formula; space group; case; functional; remark; me* [m_0]
C4H10; P21/c; -3.6% biaxial strain in the (001) plane, other dimensions held; r²SCAN+D3(BJ); doubtful: two programs disagree under rVV10; 1.91
tetragonal LiMnBi; P4/nmm, no. 129; -; DFT-r2SCAN; -; 0.60
monoclinic C7H5IO2; P21, no. 4; P = 3 GPa; rMGGAC; doubtful; 3.51
Cs4Sr2Cl4IBr3; Amm2; -; DFT-r2SCAN; -; 0.39
tetragonal Cs3TaSe4; I-42m, no. 121; -; DFT-PBEsol; -; 0.86
monoclinic PdSiSe3; C2/m, no. 12; +2% [100] uniaxial strain; r²SCAN+rVV10; -; 0.39
Cu2SrSe2; P-3m1; -; TASK; -; 0.18
Sr2AlNbO6; Fm-3m; -; DFT-HSE06; -; 0.87